1. [Co(C₁₀H₁₂N₂O₈)(OH)]3− in water, distorted octahedral, quartet, ligand bound by 2 amine N and 3 carboxyl O; ligand, in any protonation state: ethylenediaminetetraacetate: ωB97M-V/SMD//B3LYP-D4 with no outer waters IAO net charge q(Co) 1.35 e, intrinsic atomic orbital charge on the ethylenediaminetetraacetate ligand -3.53 e, IAO charge on the hydroxide ligand -0.82 e, IAO charge on the most positive H 0.356 e, unpaired spin population on the Co atom 2.75